At the G0W0@ωB97X-D3(BJ)//ωB97X-D3(BJ) level, gaseous EtCOMe (name: 2-butanone) (remark: not checked against measurements) shows an IE of occupied level 10, numbered from the top with degenerate levels merged of 21.3 eV, an IE of occupied level 11, numbered from the top with degenerate levels merged of 23.9 eV, an IE of occupied level 12, numbered from the top with degenerate levels merged of 25.2 eV and an IE of occupied level 13, numbered from the top with degenerate levels merged of 32.0 eV.

According to LAK on r2SCAN geometries, an In atom (bonded to 5 O; 2.62 Å from the defect) at interstitial H (charge +1; as a hydroxyl; nearest metals Zn at 2.4 Å, Zn at 2.4 Å, Zn at 2.6 Å, Zn at 2.6 Å and In at 2.6 Å) in a-InZnO (In:Zn = 1:3) (remark: such values missed their lab check, which had only other elements; a learned potential made the glass) has a C_Q (e²qQ/h) of ¹¹⁵In of 200 MHz.

According to r2SCAN on r2SCAN+rVV10 geometries, the adsorbed product of the step O-H* + Si2Cl6 → O-Si(SiCl3)Cl2* + HCl (SiCl3 = trichlorosilyl) on Ge(100)-(2×1) slab with one OH at the same end of every dimer in a row and one H at the opposite end (0.78 nm⁻² coverage) (remark: the product may have lower forms) has a ΔE_vac relative to the adsorbate-free surface of 0.27 eV.

At the DFT-HSE06 level, Br_O in baddeleyite-type hafnium oxide (charge +2, spin 1/2, on the O site with 3 Hf at a mean 2.08 Å, about C1 symmetry, nucleus: O with 3 Hf at 2.09 to 2.16 Å, 4.42 Å from the atom with the most spin) (remark: this charge is never the stable one) shows a Fermi contact hyperfine coupling a_iso of ¹⁷O of -4.71 MHz, an anisotropic ¹⁷O hyperfine coupling constant b (A∥ = a + 2b) of -4.20 MHz, a ¹⁷O quadrupolar coupling constant C_Q of -1.55 MHz, a η of 0.51, a spin density integrated over the atom's Voronoi cell of 0.024 electrons and a s-orbital spin population in the atom's PAW sphere of 0.001 electrons.

At the RPBE-D3//r2SCAN+rVV10 level, HCOOH on the bare GaAs(110) surface (not dissociated, surface concentration 0.74E14 cm-2) (remark: the same calculation in r2SCAN+rVV10 missed its lab check) shows an adsorption energy, defined as E(adsorbate/surface) − E(surface) − E(free adsorbate) of -0.56 eV.

At the harmonic transition-state theory on RPBE//rev-vdW-DF2 level, the reaction SiI₂OCH(CH₃)₂* → CH₃CH(CH₃)O* + SiI₂* on Si/Ti-terminated C54-TiSi₂(131) (axes a < b < c) (remark: further bonds break past the saddle) shows a log10(k_1/s⁻¹), forward step, T = 200 °C of 8.2, a log10(k_1/s⁻¹), forward step, T = 300 °C of 9.0, a log10(k_1/s⁻¹), forward step, T = 400 °C of 9.6 and a log10 of the site-normalized backward rate constant in s⁻¹ at unit coverages, 300 °C of 4.2.

According to DFT-HSE06, Ag_Ga in wurtzite gallium nitride (charge +1, spin 3/2, about C3v symmetry, nucleus: Ga with 4 N at 1.93 to 1.95 Å, 3.24 Å from the atom with the most spin, mean of 6 alike) has a C_Q(⁶⁹Ga) of 9.57 MHz, a η of 0.48, a spin density integrated over the atom's Voronoi cell of -0.001 electrons, a s-orbital spin population in the atom's PAW sphere of -0.004 electrons, a spin-up minus spin-down p occupation in the atom's PAW sphere of -0.005 electrons and a N_d↑ − N_d↓ in the atom's PAW sphere of 0.008 electrons.

At the LAK on r2SCAN geometries level, an In atom (bonded to 6 O; 3.97 Å from the defect) at interstitial H (charge -1; as a hydroxyl; nearest metals Zn at 2.3 Å, Zn at 2.4 Å, Ga at 2.5 Å, Ga at 2.6 Å and Zn at 2.7 Å) in amorphous 2:3:1 indium-gallium-zinc oxide (remark: such values missed their lab check, which had only other elements; a learned potential made the glass; metals trap two of the electrons, and in HSE06 such forms are almost never as stable as charge +1) shows a C_Q (e²qQ/h) of ¹¹⁵In of -231 MHz.

At the r2SCAN ΔSCF on r2SCAN+rVV10 geometries level, an N atom (in a molecule with no bond to the surface; bonded to 2 H and C; accepting an H bond from O) of intact adsorbed BuNH2 on α-cristobalite SiO2(101) with 2.4 OSiMe3 and 2.4 OH per nm² (coverage 0.61 per nm²) (remark: its lab check passed, but had no case like this; one of several forms of this termination) shows a N 1s BE (vs. E_vac of the adsorbate-free surface, one-point calibration to experiment) of 404.12 eV.

At the rev-vdW-DF2 level, gaseous HfC10H27N3Si, the monomer of Hf2(C6H15NSi)2(NMe2)4 (C6H15NSi has SMILES CC(C)(C)[Si](C)(C)[N-2]) (corresponding to the crystal of space group P21/c with a primitive cell of 2 formula units) shows a lowest normal-mode frequency (harmonic) of 0 cm-1.

According to PBEsol on r2SCAN+rVV10 geometries, a ferroelectric o-phase (Pca21) Hf₀.₅Zr₀.₅O₂ (001) layer between two grounded W (110) contacts (8 cation planes thick, ordered alloy, bcc W strained to fit the film, abrupt single-domain model, polarization counted from cubic fluorite, with Mg in place of all the outermost cations and 1 O removed for each outermost cation at its top interface, polarized away from the top interface) (remark: the same calculation in HSE06 missed its lab check; the film became distorted at an interface) has a φ_Bn at the interface where P points from the electrode into the film of 2.39 eV, an electron injection barrier at the electrode to which the polarization points of 1.66 eV, a hole injection barrier at the electrode from which the polarization points away of 1.68 eV and a hole barrier height for polarization directed toward the interface of 2.41 eV.

At the HISS level, Ni_Zr in monoclinic zirconia (total magnetic moment 1 μB for q = -1 and 2 μB for q = -2) (remark: such values missed their lab check) shows an E_em for electron capture at q = -1 (vertical, if radiative) of 3.08 eV and a Franck-Condon photoionization energy for electron release from charge -2 of 5.65 eV.